Computed values

Crystal, Space group, Method, Result
Ni₇GeAs₂, No. 139, MS-B86bl, density of states within about 0.2 eV of the Fermi level 0.359 states/eV per atom
CePt, No. 63, DFT-LDA, density of states within about 0.2 eV of the Fermi level 3.221 states/eV per atom; mean Fermi velocity 1.210 10⁵ m/s; spin polarisation near the Fermi level 47.59 %; largest spin moment on one atom 0.344 μB